evGW0@r2SCAN run on B₃PAsSb (Cm) finished: calculated smallest direct gap = 1.706 eV